Q: What does DFT-PBE give for Ni₄Pd in R-3m?
A: The calculated band gap is 0.00 eV.

Q: What does DFT-PBE give for a (111) slab of Mg₃Sc in Pm-3m (10.3 Å film)?
A: The work function is 3.09 eV.